Simulation summary

| crystal | symmetry | method | density of states within about 0.4 eV of the Fermi energy [states/eV per atom] | spin polarization near the Fermi level [%] | largest local magnetic moment (spin contribution) [μB] |
|---|---|---|---|---|---|
| Pt3VS8 | P2/m | PBE+D3(BJ) | 0.337 | 62.15 | 1.247 |